First-principles data

Hf₃S₂Se₂Te₂, freestanding sheet, -1% in-plane biaxial strain; r2SCAN; density of states within about 0.2 eV of the Fermi energy: 0.136 states/eV per atom
Ga2PSb (space group R3m); r2SCAN; density of states within about 0.2 eV of the Fermi energy: 0.026 states/eV per atom
Li₂BiNbS₆ (space group R3, #146), in the unit cell of Li₂TaNbS₆; PBE; density of states within about 0.2 eV of the Fermi energy: 0.566 states/eV per atom
WCrP2I2 (space group P-6m2), on the lattice of WMoP2I2; rev-vdW-DF2 (remark: doubtful); density of states within about 0.2 eV of the Fermi energy: 0.703 states/eV per atom
La2NiSiS6 (space group P4/mmm), at 5 GPa; PBE; density of states within about 0.2 eV of the Fermi energy: 0.284 states/eV per atom
rutile tungsten dioxide; r2SCAN; density of states within about 0.2 eV of the Fermi energy: 0.254 states/eV per atom
PtCoSi₂ (space group P4/mmm, #123); r2SCAN; density of states within about 0.2 eV of the Fermi energy: 0.539 states/eV per atom; ⟨vF⟩: 5.544 10⁵ m/s
Nb5Te4 (space group I4/m), on the lattice of Nb5Se4; vdW-DF; density of states within about 0.2 eV of the Fermi energy: 0.567 states/eV per atom
Ga₃AlNSb₃ (space group P3m1, #156); LDA; density of states within about 0.2 eV of the Fermi energy: 0.213 states/eV per atom
Mg₄Sb₂Se (space group P4/mmm, #123); PBEsol; density of states within about 0.2 eV of the Fermi energy: 0.386 states/eV per atom
PrHg2 (space group P6/mmm), +1.2% shear strain between [1-100] and [0001]; PBE (remark: not the ground state); density of states within about 0.2 eV of the Fermi energy: 1.908 states/eV per atom; ⟨vF⟩: 1.588 10⁵ m/s; spin polarisation near the Fermi level: 78.55 %; largest atomic spin magnetic moment: 2.254 Bohr magnetons; E_strained − E_unstrained: 0.178 meV per atom; shear stress σs: 0.200 GPa
PbSi₂Ge₃ (space group I4̄m2, #119); LDA (remark: doubtful); density of states within about 0.2 eV of the Fermi energy: 0.056 states/eV per atom
Lu₆ZnInC₂ (space group P4/mmm, #123), +0.75% shear deformation between [001] and [110]; PBE+D4; density of states within about 0.2 eV of the Fermi energy: 0.679 states/eV per atom
WVSeTe₃ (space group P3m1, #156); rev-vdW-DF2 (remark: doubtful); density of states within about 0.2 eV of the Fermi energy: 0.284 states/eV per atom; spin polarisation near the Fermi level: -13.09 %
NiCoPtAl₃ (space group P4mm, #99); vdW-DF2; density of states within about 0.2 eV of the Fermi energy: 0.490 states/eV per atom
TiAlAs (space group Fdd2, #43), +2.4% (001) biaxial strain; MS2; density of states within about 0.2 eV of the Fermi energy: 0.350 states/eV per atom
In₂ScAlO₆ (space group P4/mmm, #123); PBEsol; density of states within about 0.2 eV of the Fermi energy: 0.338 states/eV per atom; Hill shear modulus: 56.51 GPa; Hill Young's modulus EH: 152.2 GPa; elastic stiffness c11: 245.5 GPa; elastic stiffness c12: 150.4 GPa; elastic stiffness c13: 108.8 GPa
GdCuSb (space group P6₃/mmc, #194); PBEsol (remark: doubtful); density of states within about 0.2 eV of the Fermi energy: 1.317 states/eV per atom; spin polarisation near the Fermi level: -62.18 %
ZrWN₂ (space group P6̄m2, #187); revPBE; density of states within about 0.2 eV of the Fermi energy: 0.392 states/eV per atom; ⟨vF⟩: 6.165 10⁵ m/s
TaGe (space group P63/mmc); PBE; density of states within about 0.2 eV of the Fermi energy: 0.838 states/eV per atom; ⟨vF⟩: 4.096 10⁵ m/s
Co3Ni4Cu3 (space group P3m1), -2% biaxial strain in the (0001) plane; vdW-DF; density of states within about 0.2 eV of the Fermi energy: 0.896 states/eV per atom; spin polarisation near the Fermi level: -57.63 %; largest atomic spin magnetic moment: 1.598 Bohr magnetons
Hf2ZrWN4 (space group P3m1), at 5 GPa; r2SCAN; density of states within about 0.2 eV of the Fermi energy: 0.360 states/eV per atom
fluorite-type Al₂Cu (space group Fm3̄m, #225), -3% (001) biaxial strain; PBEsol; density of states within about 0.2 eV of the Fermi energy: 0.277 states/eV per atom; ⟨vF⟩: 11.04 10⁵ m/s; E_strained − E_unstrained: 17.12 meV per atom; half-trace of the in-plane stress tensor (compression negative): -5.967 GPa
YAu₂ (space group I4/mmm, #139); r2SCAN; density of states within about 0.2 eV of the Fermi energy: 0.346 states/eV per atom; ⟨vF⟩: 6.866 10⁵ m/s